DFT results

At the PET-MAD-S 1.6 (machine-learned potential) level, orthorhombic Ti2CSi (Pmc21) shows a shear modulus (Hill average) of 132.9 GPa, a Young's modulus (Hill average) of 325.9 GPa, a Poisson's ratio (Hill average) of 0.226, a longitudinal speed of sound in a polycrystal of 8.871 km/s, a transverse speed of sound in a polycrystal of 5.279 km/s and an elastic Debye temperature of 763.8 K.
At the DFT (PBEsol) level, NaGaH (R-3m) shows a shear modulus (Hill average) of 21.87 GPa, a Young's modulus (Hill average) of 53.07 GPa, an elastic constant C11 of 72.49 GPa, an elastic constant C12 of 14.50 GPa, an elastic constant C13 of 13.55 GPa and an elastic constant C33 of 52.74 GPa.